Calculations on Ba₆PNBi₂ (space group #187) (2 + 2 superlattice) with PET-OMat-S+D3(BJ) (machine-learned potential) yield a ΔH_f of -0.8 eV atom⁻¹. With WC, we obtain for intermetallic FePdNiPt (space group #123) (1 + 1 superlattice) (remark: doubtful: it includes the strain energy of another functional's geometry) a ΔH_f of -0.1 eV atom⁻¹. Calculations on indium aluminum oxide (InAlO₃) (space group #8) with DFT (PBEsol) yield a ΔH_f of -2.2 eV atom⁻¹. When ZnCO3 (R-3c) is measured, the formation enthalpy is -813 kJ/mol, or -1.69 eV/atom (298 K). With DFT (PBEsol), we obtain for smithsonite (zinc carbonate) a ΔH_f of -1.5 eV atom⁻¹. Calculations on Fe₂SbTe (space group #187) with DFT (PBEsol) yield a ΔH_f of 0.0 eV atom⁻¹. Calculations on potassium silver tantalum oxide (KAgTa₂O₆) (space group #123) (1 + 1 superlattice) with DFT (PBEsol) yield a ΔH_f of -2.4 eV atom⁻¹. With LAK, we obtain for WMo2 (space group Fmmm) (remark: doubtful: it includes the strain energy of another functional's geometry) a ΔH_f of 0.0 eV atom⁻¹. Calculations on Mn6AgZnC2 (space group P4/mmm) with DFT (PBEsol) yield a ΔH_f of 0.0 eV atom⁻¹.